Calculated properties

With DFT-PBEsol, we obtain for Sc₃Al₂N₅ (No. 12) a formation energy from the elements of -1.72 eV per atom.